DFT results

compound  case  method  remark  result
the reaction CoCp2* → Co(cyclo[CCHCHCHCH])(Cp)* + H* on Co/Si-terminated CoSi(100) precovered with 2.6 N(CH3)2 per nm²  1.56 nm² cell  harmonic transition-state theory on rev-vdW-DF2  this method missed its lab check on clean surfaces' barriers; any barrier to entering the layer is left out; may be too fast, as any rise to the separated fragments isn't counted  log10 of the reaction probability per collision from the gas (300 °C, if the layer doesn't block it) -0.1
amorphous In-Ga-Zn oxide (In:Ga:Zn = 1:3:2)  O atom (bonded to 1 Ga and 2 Zn at 1.82 to 1.99 Å) (the lower in coupling of 2 such), defect-free, quenched sample 6  LAK on r2SCAN geometries  such values missed their lab check; a learned potential made the glass  quadrupole coupling C_Q of ¹⁷O 3.86 MHz
adsorbate-free Cu (111) facet  Zr atom (bonded to 4 N, and to Cu of the surface) of intact adsorbed Zr(NMe2)4, areal coverage of 0.67 per square nanometer  r2SCAN ΔSCF on r2SCAN+rVV10 geometries  its lab check passed, but had no case like this; its calibration, in a metal, may not carry over; less sure for a transition metal in a compound  core-level Zr 3d5/2 binding energy (from the Fermi level, calibrated to one measured line) 180.40 eV
gas-phase reaction MoCp2 + SiH3NHSiH3 → MoH(N(SiH3)2)Cp2  second reactant: a molecular model of an imide bridge; surface modeled: silicon nitride  PBE0-D3(BJ)//ωB97X-D3(BJ)  not checked against measurements  activation enthalpy at 298 K (from separated reactants, singlet path) 37.2 kJ/mol
β-Si3N4  Hf replacing Si next to B replacing Si, charge 0, spin 1/2, about Cs symmetry, nucleus: B with 4 N at 1.56 to 1.69 Å, part of the defect, 1.59 Å from the atom with the most spin  DD-PBE0 on HSE06 geometries  -  isotropic ¹¹B hyperfine coupling a -17.7 MHz; axial ¹¹B hyperfine coupling b (A∥ = a + 2b) 2.09 MHz; quadrupole coupling eQVzz/h of ¹¹B -0.84 MHz; net spin on the atom (in its Voronoi cell) -0.011 electrons
baddeleyite (ZrO2)  Mo replacing Zr  DFT-HSE06  -  emission width at 300 K (hole capture at charge 0) 0.68 eV
cubic GaAs  Os replacing Ga, charge +1, atom: As with 1 Os at 2.37 Å and 3 Ga at 2.50 Å, 2.4 Å from the defect  DFT-r2SCAN  -  Bader charge of As (ground state) -0.43 e; change in the Bader charge of As (from the perfect crystal) 0.24 e
Si(100)-(2×1), with one OH and one H on each dimer, and every OH on the same side of the row  band of the Si-O stretch of OH bonded to Hf and Si (one mode per cell) at the reacting site after the step O-H* + HfCl4 → O-HfCl3* + HCl, 1.2 nm² cell  rev-vdW-DF2  not checked against measurements; the product may have lower forms  infrared intensity (per cell, field normal to the surface) 32 km/mol
wurtzite-phase ZnO in which sulfur occupies 2.08% of the anion positions  stress-free conditions, Zn48O47S computational cell, concerted polarization reversal of the whole cell via the layered hexagonal geometry  r2SCAN+rVV10  -  mean travel of the anions relative to the cations 1.258 Å; effective charge of an anion over its travel -1.99 e
gas-phase protonolysis TS for MoF5 + HCOOH → Mo(HCOO)F4 + HF  reaction path with 2S+1 = 2  ωB97X-D3(BJ)  -  Mo-F distance (breaking bond) 3.05 Å; Mo-F Mayer bond order (breaking bond) 0.11; H-O distance (breaking bond) 1.89 Å; H-O Mayer bond order (breaking bond) 0.00; Mo-O distance (forming bond) 2.07 Å; Mo-O Mayer bond order (forming bond) 1.00
amorphous In-Ga oxide (In:Ga = 1:2)  O atom (neighbours Ga at 1.82 Å (which has 3 O), Ga at 1.89 Å (5 O), In at 2.10 Å (6 O); 2.7 Å from the defect) at an O vacancy (charge 0; the missing O was bonded to 3 Ga; nearest metals Ga at 1.4 Å, Ga at 1.6 Å, Ga at 2.3 Å, In at 3.2 Å and In at 3.7 Å)  r2SCAN with a full core hole  such values missed their lab check; a learned potential made the glass; includes a lasting rearrangement of the glass  shift of the onset of the O K-edge absorption (relative to the same atom without the defect) -0.07 eV; shift of the centroid of the O K-edge absorption (relative to the same atom without the defect) 0.15 eV
F-substituted rutile SnO2(110) (initially bare, 2.3 O/nm² replaced, 2 F per O)  removal of one surface atom as SnF4(g), 1.29 nm² surface cell  r2SCAN+rVV10  not checked against measurements; an upper bound; sensitive to the slab's thickness  removal energy (at the easiest site found, with any ligands taken from the surface) 7.01 eV
polar Pca2₁ phase of Hf0.75Zr0.25O2 with 12.5 cat.% Ga and compensating vacancies on 3.12% of O sites  unstressed, disorder represented by a single Hf21Zr7Ga4O62 quasirandom cell  DFT-PBEsol  not checked against measurements  lattice constant a 5.238 Å; lattice constant b 5.007 Å; lattice constant c 5.049 Å
w-AlN  Mo replacing Al, charge 0, spin 1/2, about Cs symmetry, nucleus: Al with 4 N at 1.86 to 1.90 Å, 3.23 Å from the atom with the most spin, mean of 2 alike  DD-PBE0 on HSE06 geometries  the ground state is unsure; the isotropic part lacks core polarization  isotropic ²⁷Al hyperfine coupling a 6.94 MHz; axial ²⁷Al hyperfine coupling b (A∥ = a + 2b) 1.02 MHz
interstitial H near the interface of nitrided SiO2 on 4H-SiC(11-20)  0.2 Å into the 4H-SiC from interface 1, bonded to 1 N at charge +1, bonded to 1 Si at charge -1, Fermi level at the VBM of 4H-SiC, against H2 molecules  DFT-HSE06  one site in one model; not checked against measurements  formation energy (charge +1) -1.45 eV; formation energy (charge 0) 2.61 eV; formation energy (charge -1) 3.81 eV
a shorted capacitor of wurtzite Al0.67Sc0.33N (0001) between Mo(110) electrodes  8 cation planes thick, ordered alloy with zigzag chains of the rarer cation, bcc Mo strained to fit the film, abrupt single-domain model, with 1/3 N removed and 1/3 O added for each outermost cation at its top interface, polarized toward the top interface, planes counted from the interface that the polarization points away from  r2SCAN+rVV10  not checked against measurements  density of states at the Fermi level in cation plane 7 0.0074 per eV per cation; density of states at the Fermi level in cation plane 8 0.069 per eV per cation